Crystal, Symmetry, System, Theory, Carbon-13 contact hyperfine coupling [MHz], ¹³C anisotropic hyperfine parameter b (A∥ = a + 2b) [MHz], Atomic spin population (Voronoi partitioning) [electrons]
3C-SiC, F-43m, "Zn on Si's site, 3C polytype, charge 0, spin 1, about C3v symmetry, nucleus: C with 4 Si at 1.88 to 1.89 Å, 2.95 Å from the atom with the most spin, mean of 3 alike", PBEsol on HSE06 geometries, 2.27, 1.80, 0.032
C, #227, "O_{C}-Be_{C} pair, charge +1, spin 1/2, about Cs symmetry, nucleus: C with 4 C at 1.53 to 1.55 Å, 2.42 Å from the atom with the most spin", DD-PBE0 on HSE06 geometries, 14.2, 4.83, 0.034